At the GGA-PBEsol level, scheelite-type calcium selenate shows a directionally averaged hole effective mass (harmonic mean) of 5.894 m_0.
At the mBJ level, Ag1 Au1 Ba2 F2 O4 Sr2 (Cm, No. 8) (2/2 superlattice) shows a directionally averaged hole effective mass (harmonic mean) of 2.563 m_0.
At the GGA-PBEsol level, Ca1 Mg1 N3 Ta1 (C2, No. 5) shows a directionally averaged hole effective mass (harmonic mean) of 0.542 m_0.
According to BLYP+U, Ba2MoWO8 (I-4) (1 + 1 superlattice) (remark: doubtful) has a directionally averaged hole effective mass (harmonic mean) of 3.416 m_0.
According to GGA-PBEsol, Li1 O2 Ta1 (P6<sub>3</sub>/mmc, No. 194) has a directionally averaged hole effective mass (harmonic mean) of 0.649 m_0, a Hill shear modulus of 115.4 GPa, a Hill-averaged Young's modulus of 283.2 GPa, a stiffness matrix element C11 of 478.7 GPa, a stiffness matrix element C12 of 119.3 GPa and a stiffness matrix element C13 of 48.85 GPa.
At the HSE level, K2 O6 Ti1 Zr1 (Cm, No. 8) (1/1 superlattice) (remark: doubtful) shows a directionally averaged hole effective mass (harmonic mean) of 4.753 m_0.
According to HSE, Ce1 N4 Sr2 Zr1 (P2/c, No. 13) (2/2 superlattice) has a directionally averaged hole effective mass (harmonic mean) of 0.727 m_0.
According to TASK, Br1 Cl1 H2 O2 Pb1 Sr1 (P3m1, No. 156) (1/1 superlattice) has a directionally averaged hole effective mass (harmonic mean) of 2.040 m_0 and a median photon energy hν for optical transitions of 10.25 eV.
According to N12, wurtzite-derived Mg<sub>2</sub>PN<sub>3</sub> has a directionally averaged hole effective mass (harmonic mean) of 1.209 m_0.
According to GGA-PBEsol, Na2 Se2 Sr1 (P-3m1, No. 164) has a directionally averaged hole effective mass (harmonic mean) of 1.280 m_0.
At the MS1 level, Tl2Al2P2SbAs (Pmm2) (1 + 1 superlattice) (remark: doubtful: the gap is so narrow that the bands may be inverted) shows a directionally averaged hole effective mass (harmonic mean) of 0.070 m_0.
At the r²SCAN level, SrYO2I (I4mm) shows a directionally averaged hole effective mass (harmonic mean) of 2.889 m_0.
At the vdW-DF2 level, Li1 S2 Sc1 (P3m1, No. 156) shows a directionally averaged hole effective mass (harmonic mean) of 0.557 m_0 and a median photon energy hν for optical transitions of 4.694 eV.
At the r²SCAN level, Rb2MnBr2Cl2 (Cmm2) (2 + 2 superlattice) (remark: not the ground state; doubtful) shows a directionally averaged hole effective mass (harmonic mean) of 0.575 m_0.
At the r2SCAN+rVV10 level, O2 Pb1 Sn1 (Pm, No. 6) (3/3 superlattice) shows a directionally averaged hole effective mass (harmonic mean) of 1.390 m_0.
According to GGA-PBEsol, Mg1 S2 Se2 Sr3 (P4mm, No. 99) (2/2 superlattice) has a directionally averaged hole effective mass (harmonic mean) of 0.438 m_0 and a Γ-point frequency of the computational cell's topmost phonon branch of 333.1 cm⁻¹.
According to r²SCAN, SiGeS4 (I-4) (1 + 1 superlattice) has a directionally averaged hole effective mass (harmonic mean) of 1.214 m_0, a Hill shear modulus of 19.01 GPa, a Hill-averaged Young's modulus of 46.30 GPa, a Poisson's ratio (Hill) of 0.217, a polycrystalline longitudinal elastic wave velocity v<sub>l</sub> of 4.390 km s⁻¹ and a transverse acoustic velocity v<sub>T</sub> in polycrystalline form of 2.638 km s⁻¹.
At the rev-vdW-DF2 level, S1 Se1 Sn2 (P-1, No. 2) (4/4 superlattice) shows a directionally averaged hole effective mass (harmonic mean) of 0.124 m_0.
According to r²SCAN, CdI2-type platinum dioxide has a directionally averaged hole effective mass (harmonic mean) of 2.309 m_0.
According to r²SCAN, Mg2 S1 Se3 Zn2 (Cm, No. 8) has a directionally averaged hole effective mass (harmonic mean) of 0.415 m_0.
At the GGA-PBEsol level, Ca2 Mg4 S3 Se3 (P2/c, No. 13) (2/2 superlattice) shows a directionally averaged hole effective mass (harmonic mean) of 0.449 m_0.
According to PBEsol+D3(BJ), cadmium germanium nitride (I-42d, No. 122) (remark: doubtful) has a directionally averaged hole effective mass (harmonic mean) of 1.105 m_0.
At the LAK level, Hf1 O6 Pb2 Zr1 (Amm2, No. 38) (2/2 superlattice) shows a directionally averaged hole effective mass (harmonic mean) of 0.622 m_0.
At the BLYP level, La1 O8 Ta2 Y1 (P2/c, No. 13) (2/2 superlattice) shows a directionally averaged hole effective mass (harmonic mean) of 2.157 m_0.